Computed values

When Pd3Te4 (R-3m) is calculated with RPBE (remark: on (0001)), the potential of zero charge in RPBE is -0.13 V and the double layer's capacitance in RPBE is 15.1 μF/cm².